First-principles data

With PBEsol ΔSCF on r²SCAN+rVV10 geometries, we obtain for a C atom (in a molecule with no bond to the surface; bonded to 2 N) of intact adsorbed 1,3-dimethylimidazol-2-ylidene on Si(100)-(2×1) with every dimer capped by one OH and one H, the OH groups aligned on one side of the row (areal coverage of 0.85 per square nanometer) (remark: the surface is metastable, as it has a lower form; at best metastable, as a reacted form is lower; less sure, as electrons probably drifted into a level that the hole pulls down) a C 1s core-level binding energy (CLBE, from the surface's pre-adsorption vacuum level, aligned to one measured peak) of 290.56 eV. Calculations on an extra Ti atom in amorphous W50Si20N30 (relaxed from the largest voids, mean over sites) with PBEsol on r²SCAN geometries (remark: not checked against measurements; a learned potential made the glass; the glass settled further at some sites) yield a solution energy relative to bulk Ti of -1.56 eV. Calculations on Se substituting for O in trigonal lithium niobate with r2SCAN meta-GGA yield a r_min(Se–O), charge state q = +4 of 1.79 Å, a displacement of Se from the lattice site in charge state +4 of 1.63 Å, a r_min(Se–O), charge state q = +2 of 1.85 Å, a displacement of Se from the lattice site in charge state +2 of 0.66 Å, a r_min(Se–Li), charge state q = 0 of 2.27 Å and a displacement of Se from the lattice site in charge state 0 of 0.38 Å. Calculations on a H–F defect pair (H(i)–F(O)) in B1 magnesium oxide (charge 0, C3v symmetry, local vibrational mode: the 2nd highest of 2) with HSE06 at r²SCAN's lattice yield a harmonic vibrational wavenumber of 1361 cm-1. Calculations on the reaction Ti(N(CH3)2)3(Cp)* → Ti(CH3NCH2)(N(CH3)2)2(Cp)* + H* on Si-terminated C54-TiSi2(111) precovered with 8.8 Si per nm² (slab area 1.82 × 10⁻¹⁴ cm² per cell) with harmonic transition-state theory on r²SCAN+rVV10//rev-vdW-DF2 (remark: the same calculation in rev-vdW-DF2 missed its lab check on clean surfaces' barriers; the barrier may be too high, as the path starts above the reactants' lowest state; the search may have missed a lower arrangement of the layer; may be too fast, as any rise to the separated fragments isn't counted) yield a log10 of the forward rate coefficient in s⁻¹ at 200 °C of 3.4, a log10 of the forward rate coefficient in s⁻¹ at 300 °C of 5.3, a log10 of the forward rate coefficient in s⁻¹ at 400 °C of 6.6 and a log10 of the reactive sticking probability at 300 °C of -1.9. With RPBE at r²SCAN's lattice, we obtain for a F–P defect pair (F(i)–P(N)) in wurtzite gallium nitride (charge -1, Cs symmetry, local vibrational mode: the 3rd highest of 9, mostly of atoms other than the defect's F, in a phonon gap) (remark: its lab check passed, but had no case like this; the structure may be metastable in r2SCAN) a harmonic vibrational wavenumber of 506 cm-1. Calculations on Nb migration by the interstitial mechanism in W2C [P-31m] with r2SCAN meta-GGA (remark: not checked against measurements) yield an activation energy for migration in the [001] direction of 1.67 eV, an Em (3D) of 1.78 eV, a dissolution energy of Nb at the rate-limiting saddle point (reference: bulk niobium) of 6.97 eV, an energy cost of the true interstitial over the most stable form, where it replaces a host atom on its site of 0.59 eV and an activation energy for migration as a true interstitial, with no stop on a host atom's site of 1.18 eV. With HSE06 at r²SCAN's lattice, we obtain for a vacancy of Sb next to interstitial H in zinc-blende GaSb [F-43m] (charge +2, C3v symmetry) a d(H–Ga) at the defect (64-atom host supercell, 1 k-point) of 1.591 Å. With r²SCAN ΔSCF, we obtain for Ca on Ga's site in zinc-blende GaAs [F-43m] (charge -1, atom: Ga with 4 As at 2.40 to 2.47 Å, 4.1 Å from the defect) (remark: such values missed their lab check, which had only other elements; one k-point can split like atoms by about 0.3 eV) an EB(Ga 2p) − EB(Ga 2p, perfect crystal) of -0.26 eV, an initial-state component of the gallium 2p XPS chemical shift, referenced to the defect-free host of -0.26 eV and a screening contribution to the Ga 2p binding-energy shift with respect to the pristine crystal of 0.00 eV. With ωB97M-V/SMD//B3LYP-D4, we obtain for the fourth transition state (TS4) of water attack, assisted by H3PO4, on the Si-N bond of the silicon nitride model cluster SiF3-NHSi(OH)3 in aqueous solution (3 further explicit waters, etchant at 1 mol/L, associative path; at this point: H transfer) a WBI of the Si–N bond to the leaving group of 0.43, an intrinsic atomic orbital partial charge on the central silicon atom of 1.93 e and a net atomic charge of the leaving N from IAO population analysis of -0.96 e. Calculations on an O–H defect pair (O(i)–H(i)) in bixbyite indium(III) oxide (spin-polarized, total moment 1 μB at charge state +2 and 0 μB at charge state +1, not the lowest-energy structure but a metastable one at charge state +1) with HSE06 hybrid DFT (remark: the pair isn't bound at some charges; from an extrapolated curve; such values missed their lab check) yield a structural relaxation energy of the q = +2 state from the atomic positions of the q = +1 state of 1.18 eV and a mean number of phonons emitted (Huang–Rhys factor) on relaxing in charge state +2 from the charge +1 geometry of 33. Calculations on an O atom (of a hydroxyl; neighbours In at 2.09 Å (which has 5 O), In at 2.28 Å (6 O), In at 2.41 Å (6 O); H at 0.972 Å; 0.97 Å from the defect) at interstitial H (charge +1; as a hydroxyl; nearest metals In at 2.5 Å, In at 2.5 Å, In at 2.8 Å, In at 3.0 Å and In at 3.3 Å) in amorphous In-Ga-Zn-O (In:Ga:Zn = 4:1:1) with r2SCAN meta-GGA (remark: such values missed their lab check; a learned potential made the glass) yield a ¹⁷O QCC (C_Q) of -5.46 MHz and an EFG asymmetry parameter η of 0.51. With r2SCAN meta-GGA, we obtain for N substituting for O in C-type yttria (net magnetization 1 μB (q = 0), 0 μB (q = -1)) a configuration-coordinate difference ΔQ between the q = 0 and q = -1 equilibrium geometries of 2.09 amu^½ Å and a maximum ionic displacement between the 0 and -1 charge states of 0.12 Å. Calculations on an O atom (bonded to 2 Ga and 1 Zn; 3.26 Å from the defect) at an O vacancy holding one H (charge -1; as H on metal; the missing O was bonded to 1 Ga and 3 Zn; nearest metals Zn at 1.6 Å, Zn at 1.8 Å, Ga at 1.9 Å, Zn at 2.0 Å and In at 3.4 Å) in InGaZnO4 in the amorphous phase with r2SCAN meta-GGA (remark: not checked against measurements; a learned potential made the glass; metals trap two of the electrons, and in HSE06 such forms are almost never as stable as charge +1; without the cell's charged background, about 0.2 eV higher per unit of positive charge; with the core hole its sign may differ) yield an initial-state O 1s core-level binding energy shift relative to the O average in the defect-free film of -0.62 eV and an initial-state O 1s core-level shift (CLS) from the same atom's binding energy in the pristine structure of -0.09 eV. Calculations on the gas-phase dissociation Mg(EtCp)F → MgF + EtCp with r²SCAN-D4//ωB97X-D3(BJ) (remark: not checked against measurements) yield a bond strength (BDE, 0 K) of 3.28 eV. Calculations on an O atom (neighbours Ga at 1.88 Å (which has 4 O), Ga at 1.88 Å (4 O), Ga at 1.94 Å (4 O); 2.22 Å from the defect) at an O vacancy (charge +2; the missing O was bonded to 2 In and 2 Ga; nearest metals Ga at 1.7 Å, Ga at 2.2 Å, In at 2.5 Å, In at 2.9 Å and Ga at 3.1 Å) in amorphous In-Ga-O with In:Ga = 1:5 with r2SCAN meta-GGA (remark: not checked against measurements; a learned potential made the glass; includes a lasting rearrangement of the glass; without the cell's charged background, about 0.2 eV higher per unit of positive charge; with the core hole its sign may differ) yield an initial-state O 1s core-level binding energy shift relative to the O average in the defect-free film of 1.00 eV and an initial-state O 1s core-level shift (CLS) from the same atom's binding energy in the pristine structure of 0.94 eV.